Computed values

formula; space group; functional; room-temperature resistivity [uOhm cm]
MoP; Pnma; r²SCAN; 43.0
Sc3IrZn3Ge2; P-62m, #189; r²SCAN; 52.0